DFT results

- BaSr23Ca8O32 [P4/mmm, No. 123]: r²SCAN0 calculated bandgap energy 5.59 eV
- Cu2CdSiSe3S [Cm, No. 8]: HSEsol calculated bandgap energy 1.71 eV
- calcite-type AlBO3: an optimally tuned hybrid calculated bandgap energy 9.75 eV
- alpha-BaAlF5: r²SCAN calculated bandgap energy 8.69 eV
- defect chalcopyrite ZnGa2Te4: HSE06+D3 calculated bandgap energy 1.65 eV [measured: band gap = 1.35 eV (defect chalcopyrite, 298 K, structure uncertain)]
- Ba8Ge7SiO24 [P1, No. 1]: HSE06 calculated bandgap energy 5.45 eV
- Hg4BeSe5 [I-4, No. 82]: HSE06 calculated bandgap energy 0.59 eV
- In2SeS [P3m1]: HSE06 calculated bandgap energy 0.96 eV